GaGe2Nb (P63mc) by PBE => formation energy 0.21 eV atom⁻¹
La2Rh2Li (P4/mbm) by rSCAN (remark: doubtful: it includes the strain energy of another functional's geometry) => formation energy -0.56 eV atom⁻¹
AgCoSn2 (Pmn21) by PBEsol => formation energy 0.04 eV atom⁻¹
B6Co2Gd3 (P63/m) by PBE+U => formation energy -0.23 eV atom⁻¹
MgO2Sn (P21/m) by MACE-MPA-0+D3(BJ) (machine-learned potential) => formation energy -2.00 eV atom⁻¹
CHg3Sc (Pm-3m) by PET-OMat-S (machine-learned potential) => formation energy 0.91 eV atom⁻¹
CdMgO3Sn (P4mm) by rev-vdW-DF2 => formation energy -1.53 eV atom⁻¹
FeGaIn2Te6 (P-6m2) by PBE (remark: doubtful: it includes the strain energy of another functional's geometry) => formation energy -0.06 eV atom⁻¹
Ge2HfO6Si (P4/mmm) by PBE => formation energy -1.90 eV atom⁻¹
BiGaTe2H2 (Pmm2) by PET-MAD-S 1.6 (machine-learned potential) => formation energy 0.20 eV atom⁻¹
GeIrPt5Si5 (Pm) by r²SCAN (remark: doubtful: it includes the strain energy of another functional's geometry) => formation energy -0.58 eV atom⁻¹
O7Sr3Zr2 (I4/mmm) by PBE => formation energy -3.18 eV atom⁻¹
Nb3MoSi4 (Pm) by MACE-MPA-0 (machine-learned potential) => formation energy -0.48 eV atom⁻¹
C4HfSi3 (P3m1) by PBEsol => formation energy -0.11 eV atom⁻¹
MgO4Sn3 (P4mm) by PBE+D3(BJ) => formation energy -1.59 eV atom⁻¹
CaFe4Ge4Ho (P4/mmm) by PBE => formation energy -0.38 eV atom⁻¹
F4GaLi (R-3m) by PET-MAD-S 1.6+D3(BJ) (machine-learned potential) => formation energy -2.84 eV atom⁻¹
F6FeKZn (Imma) by PBE+U => formation energy -2.76 eV atom⁻¹
Sr2ZrTiO6 (Amm2) by SevenNet-l3i5+D3(BJ) (machine-learned potential) => formation energy -3.24 eV atom⁻¹
Mo4ZrN5 (Immm) by PET-MAD-S 1.6 (machine-learned potential) => formation energy -0.57 eV atom⁻¹
GeSb2Se4 (R3m) by vdW-DF-C09 => formation energy -0.28 eV atom⁻¹
BLaO6Sc2 (R32) by MACE-MPA-0 (machine-learned potential) => formation energy -3.14 eV atom⁻¹
ordered Ta1.5Nb0.5C (P2/m) by WC (remark: doubtful: it includes the strain energy of another functional's geometry) => formation energy -0.64 eV atom⁻¹
InS3Sc (Cm) by MACE-MPA-0 (machine-learned potential) => formation energy -1.18 eV atom⁻¹
LaFe2TiO6 (P3m1) by r2SCAN+rVV10 (remark: doubtful: it includes the strain energy of another functional's geometry) => formation energy -2.38 eV atom⁻¹
CoCuAl2 (P-6m2) by RPBE (remark: doubtful: it includes the strain energy of another functional's geometry) => formation energy -0.22 eV atom⁻¹
cubic PTO (Pm-3m) by PBEsol => formation energy -2.40 eV atom⁻¹ [lab value: PbTiO3 (distorted CaTiO3 type, P4mm): formation enthalpy -286.5 kcal/mol (298 K)]
Mo2NbS8W (P3m1) by PET-OMat-S (machine-learned potential) (remark: doubtful: it includes the strain energy of another functional's geometry) => formation energy -0.87 eV atom⁻¹
tin diiodide (R-3m) by PET-OMat-S (machine-learned potential) (remark: doubtful: it includes the strain energy of another functional's geometry) => formation energy -0.65 eV atom⁻¹ [lab value: SnI2 (monoclinic, C2/m): formation enthalpy -144 kJ/mol]
AlGe2V (R3m) by LDA (remark: doubtful: it includes the strain energy of another functional's geometry) => formation energy 0.36 eV atom⁻¹
Hf2NbO8W (Immm) by r²SCAN (remark: doubtful: it includes the strain energy of another functional's geometry) => formation energy -2.97 eV atom⁻¹
Pb2HfTiO6 (Fm-3m) by PBE (remark: doubtful: it includes the strain energy of another functional's geometry) => formation energy -2.35 eV atom⁻¹